## C14H4S12 [P-1]
r²SCAN+D3(BJ) results
longest distance from C to its first shell of neighbours: 1.354 Å